DFT results

| Compound | Space group | System | Theory | Remark | Smallest-magnitude principal value of the ²⁹Si hyperfine tensor [MHz] | ²⁹Si A-tensor principal component of second-largest magnitude [MHz] | ²⁹Si HF tensor principal value A_ii (largest in magnitude) [MHz] |
|---|---|---|---|---|---|---|---|
| 4H-silicon carbide | P6₃mc, No. 186 | oxygen-silicon pair (O_C–Si_C), 4H polytype, charge +1, spin 1/2, on the hexagonal site of C and the quasi-cubic site of C, about Cs symmetry, nucleus: Si with 3 C at 1.87 Å, with the most spin | HSE06 | this charge is never the stable one; the isotropic part lacks core polarization | -325 | -325 | -519 |